Calculated properties

| Formula | Symmetry | System | Functional | Result |
|---|---|---|---|---|
| wurtzite CdS | P63mc | interstitial Zn | the study of a defect in DD-RSH-CAM (with r²SCAN+rVV10's lattice and size correction) | depth of the defect donor level below the conduction band edge (DD-RSH-CAM functional) 0.29 eV; DD-RSH-CAM energy separation between the deepest defect level and the nearer of the VBM and CBM 0.54 eV |
| YIn2Te4 | #166 | - | r²SCAN | net spin moment 0.0 μ_B/atom |
| Fe4Rh3 | #166 | (10-11) face | r²SCAN | surface energy 2.2 J m⁻² |
| Ca5Si2N6 | #12 | - | r²SCAN+rVV10 | net spin moment 0.0 μ_B/atom |